According to DD-PBE0 on HSE06 geometries, Mn on Ga's site next to Sc on Ga's site in wurtzite GaN (P63mc) (charge +2, spin 1, about Cs symmetry, nucleus: Mn with 4 N at 1.78 to 1.81 Å, part of the defect and with the most spin) (remark: not checked against measurements) has a ⁵⁵Mn NQCC (eQV_zz/h) of 7.31 MHz.

According to HSE, the Ge-Ga pair (Ge_{Al}–Ga_{Al}) in alpha-Al₂O₃ (charge 0, spin 1/2, about C3 symmetry, nucleus: Al with 6 O at 1.84 to 1.98 Å, 2.85 Å from the atom with the most spin, mean of 3 alike) (remark: this charge is never the stable one) has a ²⁷Al quadrupolar coupling constant of 2.17 MHz, an asymmetry of the EFG tensor of 0.33, a Voronoi spin population of the atom of -0.001 electrons and a spin-up minus spin-down p occupation in the atom's PAW sphere of -0.001 electrons.

According to r²SCAN+rVV10, the reaction Si-C + HCl → Si-Cl + H-C of one molecule with one Si-C bond in hydrogenated amorphous silicon carbide (SiC:H) with 42% H (modelled as Si40C44H60) (mean over 3 typical bonds) (remark: barely checked against measurements; the glass is a bond-switching model; probably about 0.2 eV too low, to judge by coupled cluster on molecules; many such bonds gave no path; at some sites a higher saddle may lie on the way) has a barrier height ΔE‡ relative to the infinitely separated molecule and glass of 2.59 eV and an activation energy relative to the molecule's lowest-energy state next to the bond of 1.68 eV.

At the PBEsol on HSE06 geometries level, an N vacancy with added H (charge 0; 0.9 Å into the GaN from the interface at the Ga face (0001) of GaN; nearest its centre are H at 0.0 Å, Ga at 1.7 Å and Ga at 1.7 Å) in a stack of pseudomorphic Al₀.₂₅Ga₀.₇₅N/GaN(0001) (remark: atoms' shifts narrowly missed their lab check; one small model of the interface; the alloy is an ordered stand-in) shows a defect-induced ΔEB(Ga 2p) (initial state, averaged over 2 atoms 1.7 Å from the defect center) of 0.49 eV, a defect-induced ΔEB(N 1s) (initial state, averaged over 4 atoms 2.6 Å from the defect center) of 0.06 eV, a defect-induced ΔEB(Ga 2p) (initial state, averaged over 2 atoms 2.7 Å from the defect center) of 0.05 eV, a defect-induced ΔEB(Ga 2p) (initial state, averaged over 2 atoms 2.8 Å from the defect center) of 0.04 eV, a N 1s ΔBE due to the defect (initial state, single atom, r = 3.2 Å from the defect centre) of 0.14 eV and a N 1s ΔBE due to the defect (initial state, single atom, r = 3.3 Å from the defect centre) of 0.27 eV.

At the HSE06 on r²SCAN+rVV10 geometries level, the 180° ferroelectric domain wall parallel to (110) in the polar orthorhombic (Pca2_1) phase of HfO₂ (tetragonal pattern kept, polar layers in register) (remark: not checked against measurements) shows a computed energy gap (with the walls, on the supercell's k-mesh) of 6.08 eV, a valence-band offset relative to a single domain of 0.08 eV and a conduction band offset relative to a single domain of 0.03 eV.

According to PBE0-D3(BJ)//ωB97X-D3(BJ), the gas-phase ion-pair formation e⁻ + CoCp(CO)(NCMe) → CoCp(CO)⁻ + MeCN⁺ + e⁻ (NCMe: acetonitrile) (remark: not checked against measurements; the double hybrid and the other functionals disagree; a ground state's spin is unsure) has a thermochemical threshold Eth(0 K) of 11.42 eV.

According to r²SCAN+rVV10, the reaction Zr-O + NH3 → Zr-NH2 + H-O of one molecule with one Zr-O bond in amorphous phase of Zr₂Al₂O₇ (reaction at one typical 2.17 Å bond, where the attacked Zr has 8 O ligands and the departing O binds 1 Al and 2 Zr at 97° and 112° to that bond) (remark: a learned potential made the glass; other bonds change too) has a ΔZPE of the pre-reaction complex (vs. free molecule + bare glass) of 0.17 eV.

According to HSE, an Al vacancy in the near-interface region of Si₃N₄ on polar-face Al₀.₂₅Ga₀.₇₅N (5.8 Å into the Al0.25Ga0.75N from interface 1, the metal face, (0001), of Al0.25Ga0.75N against Si3N4, at a site bonded to 4 N, Fermi level at the VBM of Al0.25Ga0.75N, against fcc Al) (remark: one site in one model; not converged with the cell's size; a hybrid's energy for a metal is a doubtful reference; not checked against measurements) has a formation energy (q = -3) of 15.11 eV.

At the TASK on r²SCAN geometries level, InAlP₂ in space group P-4m2 doped to 3.4×10²⁰ cm⁻³ with C on the P sublattice (1.56% of sites) (ordered alloy, periodic dopants in charge state q = 0, undoped lattice parameters from r2SCAN, w/o SOC) (remark: not checked against measurements) shows an energy shift on doping of the lowest component of the split conduction band minimum of 0.016 eV, a spectral weight of the lowest CBM-derived level of 91 %, an E(2nd-lowest split CBM level, doped) − E_CBM(undoped) of 0.092 eV and a spectral weight of the second-lowest level of the split conduction band edge of 7 %.

According to r²SCAN with HSE06 band edges, C substituting for Al in cubic Al3 Ga1 P4 (P4̄3m, cubic) (ordered alloy) (remark: a charge may not be stable; such peaks were too low in GaN; this method missed its lab check on levels) has a PL band maximum ħω_max for radiative capture of a VBM hole in charge state 0 of 0.88 eV.

According to r²SCAN ΔSCF on HSE06+D3(BJ) geometries, an O atom (bonded to 3 Hf at 1.99 to 2.12 Å; 3.9 Å from the defect's centre; 3.3 Å into the amorphous HfO2 from the interface) at an O vacancy (charge +2; 2.1 Å into the amorphous HfO2 from the interface) in a stack of HfO₂ (amorphous) on WS₂ (monolayer) (remark: atoms' shifts narrowly missed their lab check; one small model of the interface; includes a wider rearrangement of the stack) has a XPS binding-energy shift of O 1s from the same atom's defect-free value of 1.02 eV.

At the rev-vdW-DF2 level, an ordered monolayer of the carboxylic acid C12H24O3 (R-COOH → RCOO* + H*, R = 11-hydroxyundecyl, H* on a surface anion) on adsorbate-free wurtzite-structure ZnO(101̄0) (molecular coverage 4.47 nm⁻², 3 per periodic cell) shows a number of tail bonds in the gauche conformation of 0 per cell, an average number of bonds to the surface of 1.33 per molecule and an average O–Zn bond length (molecule–surface) of 1.97 Å.

According to r²SCAN, polar Pca2₁ ZrO₂ with anion-site C at 1.56% and charge-compensating O vacancies at 1.56% of the O sites (stress: 0, cell: Zr₃₂CO₆₂, polarization switching: homogeneous, path: via tetragonal) (remark: the same calculation in r2SCAN+rVV10 missed its lab check; real films switch at far lower fields) has an ideal coercive field from the steepest point of the switching energy profile, forward of 5.9 MV/cm and an intrinsic coercive field from max. dE/dP along the path, backward switching of 5.9 MV/cm.

At the r²SCAN+rVV10 on rev-vdW-DF2 geometries level, an ordered monolayer of the phosphonic acid C18H39O3P (R-PO(OH)2 → RPO3H* + ½ H2, R = octadecyl) on bare (111)-oriented aluminum surface (molecular coverage 4.15 nm⁻², 2 per periodic cell) (remark: not checked against measurements) shows a φ (uncoated substrate) of 4.15 eV.

According to transition-state theory with Eckart tunneling on r²SCAN-D4//ωB97X-D3(BJ), Ir(Me-amd)(CO)₂ + H → Ir(CH₃NC(CH₃)NCH₂)(CO)₂ + H₂ in the gas phase (Me-amd: N,N'-dimethylacetamidinate) (remark: not checked against measurements) has a log10 of the bimolecular rate constant in cm³/(molecule·s) at 100 °C (high-pressure limit) of -9.0, a log10 of the bimolecular rate constant in cm³/(molecule·s) at 200 °C (high-pressure limit) of -9.2, a log10 of the bimolecular rate constant in cm³/(molecule·s) at 300 °C (high-pressure limit) of -9.4 and a log10 of the bimolecular rate constant in cm³/(molecule·s) at 400 °C (high-pressure limit) of -9.5.

At the optB88-vdW//rev-vdW-DF2 level, atomic Cl adsorbed on δ-Ni₂Si(100) (indexed with b < a < c, Ni termination) pre-dosed to 9.6 O per nm² (A = 1.05 nm²) (remark: the same calculation in rev-vdW-DF2 missed its lab check on clean surfaces; the surface itself rearranges; the layer rearranges into a lower form than its reference; may include a further rebuilding of the surface) shows an adsorption energy, with more negative values meaning stronger binding of -3.28 eV and a ΔΔE_ads vs. clean surface (positive = weaker binding) of 0.23 eV.

At the LC-ωPBE-D3(BJ)/SMD//B3LYP-D4 level, the aqueous cleavage of the Si-O bond of Si(OH)3-OH by water (helped by H2PO4⁻) (plus 3 explicit H2O, etchant conc. 1 M, proceeding associatively) (remark: this method missed its lab check) shows an activation free energy at 25 °C (largest rise from the reactants or any earlier minimum) of 57.9 kJ mol⁻¹ and a lg(k/s⁻¹) per bond from Eyring theory at 25 °C and c(etchant) = 1 mol/L of 2.7.

According to r²SCAN with half a core hole, an O atom (neighbours Ga at 1.86 Å (which has 4 O), Zn at 2.05 Å (5 O), Ga at 2.06 Å (3 O), In at 2.36 Å (5 O); 2.63 Å from the defect) at an O vacancy (charge 0; the missing O was bonded to 2 In, 1 Ga and 1 Zn; nearest metals Ga at 1.5 Å, Zn at 2.2 Å, In at 2.3 Å, In at 2.8 Å and Ga at 3.3 Å) in amorphous InGaZnO4 (cooled at 270 K/ps) (1 eV broadening, energy scale calibrated to ZnO's measured peak) (remark: such values missed their lab check; a learned potential made the glass) has a X-ray absorption onset E_onset at the O K edge (0.25 Mb criterion) of 531.47 eV, an O K-edge absorption centroid position in the 528–548 eV window of 538.60 eV, an O K-edge XAS peak position (1st of 2 peaks) of 537.0 eV and an O K-edge absorption peak energy (2nd of 2 peaks) of 540.4 eV.

According to HISS, N-vacancy defect near the interface of an amorphous Al₂O₃ film on amorphous Si₃N₄ (0.3 Å into the amorphous Si3N4 from interface 1, total charge +1, reaction: among the atoms of the N vacancy + H2, a step that breaks Si-Si, Al-O, Al-O and H-H and forms Si-H, Si-H, Al-O and Al-H) (remark: one path at one site in one model; not checked against measurements) has a reaction energy of -0.67 eV.

At the RPBE//rev-vdW-DF2 level, the reaction Mo((CH3)3CN)2(N(CH3)2)2* + H* → Mo((CH3)3CN)2(N(CH3)2)* + HN(CH3)2* on Si-terminated hexagonal MoSi2(10-11) (remark: a much lower path may exist; only an estimate, as no saddle converged) shows an energy barrier measured from the isolated adsorbed reactants of 2.27 eV.

At the GGA-PBEsol level, Fe/Ag(100) (single adatom) (remark: the same calculation in r2SCAN+rVV10 missed its lab check on metal adatoms) shows an adsorption energy relative to the free atom (negative = bound) of -3.004 eV.

At the RPBE//rev-vdW-DF2 level, the reaction Co(iPr-dad)2* → Co(CH3CH(CH3)NCHCNCH(CH3)CH3)(iPr-dad)* + H* on Co/Si-terminated CoSi2(110) (iPr-dad: 1,4-diisopropyl-1,4-diazabutadiene) (remark: the reactant is unbound in this method, so this means little) shows an activation barrier relative to the adsorbed reactant of 1.15 eV.

According to GGA-PBEsol, Ba-substituted perovskite SrTiO₃ (4 Ba on Sr sites per 8 formula units) (one quasi-random cell, (111) film at 0% biaxial strain, space group Cc, pseudocubic axes a ≤ b ≤ c, single domain at 0 K and fixed strain) (remark: the same calculation in r2SCAN+rVV10 missed its lab check; for one orientation of the dopants; the cell is polar, so this may be a frozen ferroelectric's response; omits the quantum motion that keeps real SrTiO3 non-polar) has a mean static relative permittivity of 114, a through-thickness static relative permittivity of 134, an a-axis static dielectric constant of 129, a static permittivity εb of 106 and a static k value in the c direction of 106.

According to HSE06 at r²SCAN's lattice, the H-H pair (Hᵢ–Hᵢ) in c-BN (charge 0, C3v symmetry, local vibrational mode: the 3rd highest of 3, a bend or wag of H across its bond to B, 2-fold degenerate) has a harmonic vibrational wavenumber of 1903 cm⁻¹.

According to r²SCAN, an Ir interstitial defect in low quartz (SiO₂) (charge +3, atom: Ir with 6 O at 2.05 to 2.23 Å, part of the defect) has a ground-state Bader charge of Ir of 1.38 e.

At the r²SCAN-D4//ωB97X-D3(BJ) level, the gas-phase dissociative ionization e⁻ + LaCl3(NMe3) → LaCl3 + NMe3⁺ + 2 e⁻ (remark: not checked against measurements) shows a thermochemical threshold Eth(0 K) of 8.90 eV.

According to r²SCAN-D4//ωB97X-D3(BJ), the gas-phase reaction SiHCl₂I + HI → SiCl₂I₂ + H₂ has a ΔrH(298 K) of -60.8 kJ mol⁻¹.

According to RPBE//rev-vdW-DF2, the reaction Zn(C2H5)2* → Zn(C2H5)* + C2H5* on Ni(111) (remark: it probably has a faster way to split; no saddle, as the path falls straight to the products) has an E_max of the proposed path vs. gas-phase reactant of 0.40 eV.

According to r²SCAN+rVV10, a wurtzite Al₀.₆₇Sc₀.₃₃N(0001) capacitor with short-circuited Pt(111) electrodes (8 cation planes thick, ordered alloy with zigzag chains of the rarer cation, fcc Pt strained to fit the film, abrupt single-domain model, with Sc in place of all the outermost cations at its top interface, polarized away from the top interface, at the interface that the polarization points away from) (remark: not checked against measurements) has an interplanar distance from the film's interfacial cation layer to the nearest electrode plane of 2.67 Å, a buckling of the first electrode layer of 0.09 Å, a net Bader charge on the half of the electrode adjacent to the interface of 0.62 e/nm², an average Bader charge of the film's outermost N atoms of -1.47 e and a signed distance from the film's outermost cation plane to its outermost nitrogen atom (outward positive) of 1.34 Å.

At the HSE06-D3(BJ) on r²SCAN+rVV10 geometries level, an antiparallel bilayer of GaSe-type AlSe on GaSe in AbbA AccA stacking (sites lettered from the bottom, anions in capitals, strained to a common lattice) (remark: not checked against measurements) shows a Δφ (electrostatic potential in vacuum, above minus below) of 6.5 mV.

According to r²SCAN, a NH₂-treated Si dangling bond (N3 back-bonded) near the Si₃N₄/GaN interface on the polar faces (GaN(0001̄)/a-Si₃N₄, N face, interface 2, distance 5.1 Å into a-Si₃N₄) (remark: one site in one model; the site was built around H, so may be tight; a lower structure may be missing; not checked against measurements) has a passivation energy with atoms taken from or released to N₂ and H₂ molecules, EF at mid-gap of GaN (negative exothermic) of -2.75 eV and a ΔEr of passivation by NH₃ releasing 1/2 H₂ (ΔEr < 0 exothermic), EF = midgap of GaN of -1.76 eV.

At the LAK on r²SCAN+rVV10 geometries level, 2H-MoSe₂ (space group P63/mmc) with Sn replacing 4.17% of the Mo atoms (6.7×10²⁰ cm⁻³) (bulk layered structure, periodically repeated neutral impurities, r2SCAN+rVV10 lattice of the pure host, spin-orbit coupling not included) (remark: not checked against measurements) shows a change in energy on doping of the lowest component of the split majority-spin conduction band edge of -0.326 eV, a spectral weight of the lowest sublevel of the split conduction band edge (majority spin) of 11 %, a 2nd-lowest majority-spin CBM sublevel shift (doped minus undoped) of -0.091 eV, a spectral weight of the second-lowest component of the split conduction band edge, spin majority of 50 %, a majority-spin ΔECB of the third-lowest split conduction band edge level on doping of 0.168 eV and a majority-spin spectral weight of the third-lowest split conduction-band-edge level of 17 %.